First-principles data

AM05 predicts that AcCsTeSe (space group R3m) has a formation energy of -1.59 eV atom⁻¹.

DFT-HSE06 predicts that ZrRb2Br6 (space group Fm-3m) has a formation energy of -1.85 eV atom⁻¹.